Compound; Space group; Case; observed; Method; Result
Ga5InP4Sb2; Pmm2; -; -; r2SCAN meta-GGA; calculated direct band gap 0.656 eV
AgAlO8Se2; C2/m; -; -; r2SCAN meta-GGA; atomic volume 13 Å³ per atom
TaTi; P4/nmm; +1.5% biaxial strain in the (100) plane; -; DFT (PBEsol); "density of states within about 0.2 eV of the Fermi energy 1.821 states/eV per atom; mean magnitude of the group velocity on the Fermi surface 3.300 10⁵ m/s; strain-induced change in total energy 4.224 meV/atom; average in-plane stress (tensile positive) 2.537 GPa"
GeSeTe; Immm; under an applied pressure of 3 GPa; GeSeTe (β) at ambient pressure: density 5.2 g/cm³ (after shock compression); r2SCAN+D3(BJ); "a 3.679 Å; unit-cell parameter b 7.478 Å; length of lattice vector c 12.05 Å; mass per unit volume 5.593 g/cm³; average nearest-neighbor distance ⟨d_NN⟩ 2.455 Å; shortest Te–X distance (X in the first shell) 2.578 Å"
Al3Cu3Ir2; P3m1; -; -; DFT (PBEsol); atomic volume 14 Å³ per atom
RhN2; Pnnm; +1.6% uniaxial strain along [010]; -; r2SCAN meta-GGA; "density of states within about 0.2 eV of the Fermi energy 0.520 states/eV per atom; strain-induced change in total energy 4.065 meV/atom; tension-positive uniaxial stress 9.150 GPa"
rhombohedral perovskite CuLaO3; -; under biaxial strain of +1% in the (0001) plane; -; TASK; density of states within about 0.2 eV of the Fermi energy 0.248 states/eV per atom
AuV; R-3m; -; -; DFT (PBEsol); heat of formation 0.2 eV/atom
NbS7SeW3; -; nanosheet; -; WC; density of states within about 0.2 eV of the Fermi energy 0.333 states/eV per atom
MgAg2TiSe4; I-4; -; -; HSE06 hybrid DFT; "calculated direct band gap 2.435 eV; harmonic average of the effective mass of holes over crystal directions 0.974 mₑ; Voigt–Reuss–Hill shear modulus 11.69 GPa; E_VRH 32.43 GPa; elastic stiffness c11 60.74 GPa; elastic stiffness c12 42.21 GPa"
scandium oxide fluoride (ScOF); R-3m; -; -; DFT (PBEsol); "elastic stiffness c33 174.8 GPa; elastic stiffness c44 104.4 GPa; Poisson's ratio from the Hill-averaged bulk and shear moduli 0.318; longitudinal acoustic velocity (polycrystalline average) 7.665 km/s; speed of sound (shear waves, polycrystal) 3.964 km/s; Debye temperature from elastic wave velocities 599.4 K"
AgSc2; I4/mmm; -; -; AM05; atomic volume 21 Å³ per atom
F6Ni2Pb; P-31m; -; -; AM05; magnetic moment per atom 0.4 Bohr magnetons per atom
Au4CaSn4Sr; P4mm; -; -; DFT (PBEsol); "mass per unit volume 9.562 g/cm³; average nearest-neighbor distance ⟨d_NN⟩ 2.850 Å; a 4.586 Å; length of lattice vector c 11.48 Å; average Ca-site bond length (17 nearest neighbors) 3.610 Å"
calcium thioaluminate (CaAl2S4); I422; -; -; DFT (PBEsol); static relative permittivity 12
MgPbSe2Sn3Te3; Amm2; +1% biaxial strain parallel to (001), zero out-of-plane strain; -; r2SCAN meta-GGA; average in-plane stress (tensile positive) 1.149 GPa